Simulation summary

crystal & space group & system & theory & remark & result \\
\hline
orthorhombic Ta₃W₃Mo₂ & Immm & (100) face, t_film = 8.0 Å & r²SCAN & - & work function 4.02 eV \\
monoclinic Ba₅Ga₂Bi₅ & C2/m & - & PBEsol & - & elastic Debye temperature 149.4 K \\
InBNP & Cm & (010) surface, 6.0 Å film & vdW-DF2 & - & electron affinity 4.46 eV \\
Hf2TaNbGe2 & Immm & (001) surface, 7.3 Å film & PBEsol & - & surface energy 1.87 J/m2 \\
triclinic Y₄Ru₆SiGe₉ & P1 & large pair separation & PBEsol & doubtful: the reference from which the result counts may be unsound & interaction energy of the pair (negative for attraction) 0.122 eV \\
CaCu6O8 & Fm-3m & neutral Cu vacancy, 30-atom cell & PBEsol & - & density of states within about 0.4 eV of the Fermi level 0.485 states/eV per atom \\
monoclinic W₅Mo₄ & C2/m & - & r²SCAN & - & density of states within about 0.2 eV of the Fermi level 0.457 states/eV per atom \\
tetragonal CsClF & I4/mmm & - & HSE06 & - & computed smallest direct gap 4.989 eV \\
tetragonal WRu₃Si₂ & P4/mmm & neutral point defect Nᵢ, 24-atom supercell, referenced to the pure elements & PBEsol & doubtful & defect formation energy -0.66 eV \\
monoclinic TaNb₃Co₆Cu₂ & Cm & - & HISS & - & density of states within about 0.4 eV of the Fermi level 0.597 states/eV per atom \\
trigonal germanium(II) telluride (GeTe) & P3m1 & two-dimensional (2D) nanosheet, 2-layer & r²SCAN & doubtful & ionization energy 5.06 eV \\
orthorhombic Ag₃InSn₂ & Cmcm & (010) face, t_film = 8.5 Å & PBEsol & - & density of states within about 0.2 eV of the Fermi level 0.400 states/eV per atom \\
tetragonal KFeFCl₂ & P4/mmm & - & PBEsol+DMFT & - & largest lasting moment of a d shell in the paramagnet 3.874 μB; largest instantaneous moment of a d shell 3.890 μB \\
trigonal Y₃PdAg₂ & P-3m1 & (11-20) face, t_film = 5.0 Å & r²SCAN & - & surface energy 1.03 J/m2 \\
CdSn₂O₂Br₂ & - & two-dimensional (2D) nanosheet & PBEsol & - & electron affinity 3.35 eV \\
ScTi2N2 & Immm & (010) surface, 4.1 Å film & MS1 & doubtful: it includes the strain energy of another functional's geometry & surface energy 1.84 J/m2 \\